| Compound | Symmetry | measured | Functional | Result |
|---|---|---|---|---|
| SiPtGe | Pnma | - | DFT-r2SCAN | density 9.221 g/cm^3; average nearest-neighbor distance ⟨d$_{NN}$⟩ 2.408 Å; a-axis length 8.711 Å; b lattice parameter 3.780 Å; c 6.471 Å; mean distance d$_{avg}$ of the 9 nearest atoms from the Pt site 2.753 Å |
| TlGeBiI6 | P312 | - | DFT-HSE06 | density 5.066 g/cm^3; average nearest-neighbor distance ⟨d$_{NN}$⟩ 3.082 Å; a-axis length 7.790 Å; c 7.781 Å; mean distance d$_{avg}$ of the 6 nearest atoms from the Tl site 3.546 Å |
| TCNE | Pm-3m | - | HSE06+D3 | density 3.320 g/cm^3; average nearest-neighbor distance ⟨d$_{NN}$⟩ 1.422 Å; a-axis length 5.041 Å; minimum distance from C to any other atom 1.422 Å |
| triniobium aluminide | P4/mmm | Nb3Al (A15, Pm-3n): density 7.3 g/cm³ | DFT-r2SCAN | density 7.284 g/cm^3; average nearest-neighbor distance ⟨d$_{NN}$⟩ 2.833 Å; a-axis length 3.395 Å; c 6.046 Å; mean first-shell distance ⟨R⟩ for the Nb site 2.851 Å |